Computed values

formula & space group & functional & D$_{calc}$ [g/cm^3] & cohesive energy E$_{c}$ [eV atom⁻¹] & electronic density of states at the Fermi level N(E$_{F}$) [per eV per atom] \\
\hline
La$_{2}$Pd$_{3}$Cu$_{14}$ & R-3m & r2SCAN meta-GGA & 8.78 & 4.11 & 0.33 \\